* wurtzite ZnO (P63mc), Ag on Zn's site next to F on O's site, charge +1, spin 1/2, about Cs symmetry: HSE net spin on all the Ag atoms 0.43 electrons, net spin on all the F atoms 0.00 electrons, net spin on all the O atoms 0.56 electrons, net spin on all the Zn atoms 0.02 electrons